First-principles data

At the PET-OMat-S (machine-learned potential) level, Sc2Zr3Co2 in C2/m shows a Hill shear modulus of 30.08 GPa, a Hill-averaged Young's modulus of 80.80 GPa, a Poisson's ratio (Voigt–Reuss–Hill average) of 0.343, an aggregate compressional wave velocity V_P of 4.652 km/s, a transverse wave speed c_T in a polycrystalline solid of 2.275 km/s and a Debye temperature derived from elastic moduli of 281.9 K.

At the PET-OMat-S (machine-learned potential) level, Ba2MgBi2 in Cmc21 (remark: without LO-TO splitting) shows a highest optical phonon frequency at Γ of 202 cm-1.

According to evGW0@r2SCAN, Na2Se5 in C2/m has a strong-absorption onset (α = 10 μm⁻¹) of 2.144 eV, a reflectance at 589 nm of 35.28 %, an optical constant n at 589 nm of 3.878, an imaginary refractive index (589 nm) of 0.417, an optical constant n at 193 nm of 1.471 and an imaginary refractive index (193 nm) of 1.482.

According to rev-vdW-DF2, C18H8N4O2 in P21/c has a calculated band gap of 1.37 eV.

At the r2SCAN level, Sc6Zn6SnPb2 in C2/m (at p = 6 GPa) shows a calculated band gap of 0.00 eV.

At the PBEsol level, BaCrFeP2O8 in R3 shows a formation energy from the elements of -2.23 eV per atom.

At the PET-OMat-S (machine-learned potential) level, Cu3Sn in P63/mmc (+3% shear strain between [0001] and [11-20]) shows an E(ε) − E(0) of 2.049 meV per atom and a τ of 1.549 GPa.

At the WC level, Fe4Al in I4/m shows a density of states within about 0.2 eV of the Fermi energy of 0.959 states/eV per atom, a degree of spin polarisation around E_F of -10.28 % and a maximum spin magnetic moment on a single atom of 2.072 μ_B.

At the LDA level, CaGeCl4 in C2/m shows a calculated band gap of 2.79 eV.

According to MACE-MPA-0 (machine-learned potential), BaPd2O4 in P21/m has a Hill shear modulus of 23.48 GPa, a Hill-averaged Young's modulus of 63.17 GPa, a Poisson's ratio (Voigt–Reuss–Hill average) of 0.345, an aggregate compressional wave velocity V_P of 3.879 km/s, a transverse wave speed c_T in a polycrystalline solid of 1.887 km/s and a Debye temperature derived from elastic moduli of 256.5 K.

According to PET-MAD-S 1.6 (machine-learned potential), TaW4MoC6 in P3m1 has a K_0 of 248 GPa.

According to r2SCAN, AgIn2Sb in P4/mmm has a mean atomic volume of 26.2 Å³/atom.

At the CAM-B3LYP level, C20H13Br2N in P-1 shows a calculated minimum direct energy gap of 6.502 eV.

According to HSE06, Mg2CuScS4 in Fmm2 has a cell parameter a of 7.871 angstrom, a b lattice parameter of 7.872 angstrom, a c-axis lattice parameter of 11.37 angstrom, a mass per unit volume of 2.691 g cm⁻³ and an average nearest-neighbor distance ⟨d_NN⟩ of 2.400 angstrom.

At the PBEsol level, Fe2Co5Ni in I4/mmm shows a cell parameter a of 4.929 angstrom, a c-axis lattice parameter of 6.963 angstrom, a mass per unit volume of 9.129 g cm⁻³ and an average nearest-neighbor distance ⟨d_NN⟩ of 2.463 angstrom.

At the SevenNet-l3i5 (machine-learned potential) level, Ti3MoAl2 in Cmmm (using the Ti3MoGa2 cell parameters) shows a K_0 of 125 GPa.